Calculated properties

Compound; Symmetry; Case; Theory; Result
C2 Hf1 N5 Zr6; No. 44; oxygen replacing nitrogen (site 4 of 5), 1-in-10 replacement; SevenNet-l3i5 (machine-learned potential); energy of substitution -1.5 eV
La5 Ru1 Se4; No. 87; -; PET-OMAD-S (machine-learned potential); "elastic stiffness c44 9.21 GPa; Poisson's ratio from the Hill-averaged bulk and shear moduli 0.351; isotropic aggregate V_P 3.732 km/s; polycrystalline transverse sound velocity 1.788 km/s; θ_D from elastic constants 199.0 K"
Co3 Fe2 Ge1; No. 164; chromium replacing iron (site 2 of 3), 1-in-12 replacement; HSE06; "density of states N(E) averaged over approximately E_F ± 0.4 eV 0.136 states/eV per atom; spin polarisation of the electronic states near the Fermi level 85.04 %; net spin magnetic moment per cell 64 μB; largest atomic spin magnetic moment 3.325 μB"
Ba2SrCa; R3m; (11-20) surface, 4.2 Å film; r²SCAN+SOC; E_vac − E_F 2.4 eV
Ca5 Pd4 Rh1(110) surface; No. 123; 7.4 Å thick layer; HSE06; computed energy band gap 0.0 eV
I2 O1 Th1; No. 160; -; rVV10; electron band mass 0.70 m0
Co1 Mn2 Sn3; No. 65; bismuth replacing tin (site 2 of 2), 1-in-18 replacement; PBEsol; "density of states N(E) averaged over approximately E_F ± 0.4 eV 0.775 states/eV per atom; spin polarisation of the electronic states near the Fermi level -41.00 %; net spin magnetic moment per cell 29.22 μB; largest atomic spin magnetic moment 2.261 μB"
Sc1 Zn6 Zr2; No. 191; -; HSE06; density of states N(E) averaged over approximately E_F ± 0.2 eV 0.463 states/eV per atom
Cd1 Mg3 Se4; No. 215; neutral selenium vacancy defect, 32 atoms per supercell; HSE06; "computed maximum gap around the Fermi energy 2.685 eV; computed energy of the lowest unoccupied state relative to the highest occupied state 2.685 eV"
Mg2Zr2Ti; I4/mmm; (110) surface, 6.4 Å film; LDA; E_vac − E_F 3.8 eV
Ta8 Ti1; No. 139; -; r2SCAN; density of states N(E) averaged over approximately E_F ± 0.2 eV 1.469 states/eV per atom
Ag2 Cd1 Ge1 Se1 Te3(010) surface; No. 8; 4.4 Å thick layer; HSE06; "average nearest-neighbor distance ⟨d_NN⟩ 2.571 angstrom; separation of the film's two opposite outermost atomic planes 4.183 angstrom; minimum distance between any two atoms 2.399 angstrom"